Simulation summary

[HSE06 hybrid DFT] HfZr2SiC4 in P3m1: m_e* = 0.54 m_0
[mTASK] GeBr3 in R-3 (remark: doubtful): m_e* = 4.80 m_0
[rev-vdW-DF2] Cu4Sb4Se3STe4 in Pm, -3% biaxial strain in the (001) plane: m_e* = 0.14 m_0
[SOGGA11] Sr3MgFe2O9 in P-3m1 (remark: doubtful): m_e* = 2.64 m_0
[SCAN+rVV10] Rb3NbO4 in I-42m: m_e* = 0.58 m_0
[rev-vdW-DF2] HgP2 in R3m (remark: doubtful): m_e* = 0.13 m_0
[mTASK] YAgSSe in P2_1, at 4 GPa: m_e* = 0.42 m_0
[vdW-DF2] InAl3As2P2 in Pm (remark: doubtful): m_e* = 0.36 m_0
[HSE06 hybrid DFT] LaInS2 in R-3m, at 0.5 GPa: m_e* = 1.04 m_0
[r²SCAN+D3(BJ)] CSe2 in P42/mnm (remark: doubtful): m_e* = 1.13 m_0
[HSE06 hybrid DFT] MgPbZn2Se4 in I-42m: m_e* = 0.31 m_0
[r2SCAN meta-GGA] CsNa2As in R-3m: m_e* = 0.14 m_0
[LAK] KBaP in F-43m: m_e* = 0.29 m_0
[GLLB-SC] spinel cadmium aluminate, at 4 GPa: m_e* = 0.38 m_0
[mBJ] tin(IV) fluoride in C2/c, at 2 GPa: m_e* = 0.71 m_0
[vdW-DF-cx] C5H7N11O6 in P-1: m_e* = 4.79 m_0